First-principles data

At the RPBE//rev-vdW-DF2 level, a layer of adsorbed CH₃O on the Al/Cu-terminated (001) facet of η2-CuAl (lattice axes ordered b < c < a) (1.23 nm² of surface per periodic cell) (remark: not checked against measurements; the surface itself rearranges) shows an average formation energy per adsorbate at a coverage of 4.1 nm⁻², relative to gas-phase CH₄, H₂O and H₂ of 0.30 eV and an average formation energy per adsorbate at a coverage of 5.7 nm⁻², relative to gas-phase CH₄, H₂O and H₂ of 0.38 eV. At the r2SCAN+rVV10//rev-vdW-DF2 level, an adlayer of CHC on Al-terminated Ni2Al3(10-11) (1.21 nm² cell) (remark: not checked against measurements; at best metastable in rev-vdW-DF2) shows a mean energy of formation per adsorbate from CH₄(g) and H₂(g) at 7.4 per nm² of 3.68 eV and a mean energy of formation per adsorbate from CH₄(g) and H₂(g) at 8.3 per nm² of 3.81 eV.